{"formula": "TaPt", "sg": "P4/mmm", "xc": "PBEsol", "energy of formation [eV per atom]": -0.67}
{"formula": "hexagonal Mg6SeS5", "sg": "P-62m", "xc": "PET-OMAD-S (machine-learned potential)", "energy of formation [eV per atom]": -1.43}